r2SCAN meta-GGA predicts that orthorhombic Gd3Si2B2 (Immm) has a ρ of 7.30 g/cm3, an E_compound − E_competing phases of 72 meV per atom, a cohesive energy of the solid of 5.51 eV/atom and a total DOS at the Fermi energy of 0.31 per eV per atom.
r²SCAN+D4 predicts that Zr3Te4Se2 (C2/m) has a shear modulus of elasticity of 17 GPa and a Young's modulus of elasticity of 42 GPa.